Compound, Space group, System, Method, Remark, Result
rhombohedral Ge2TiSnO6, R3m, "point defect Hf_Ti, 1 out of 4", PBE, doubtful, energy of substitution -1.58 eV
L11 PtPd, -, -, LDA, doubtful, density of states within about 0.4 eV of the Fermi energy 1.549 states/eV per atom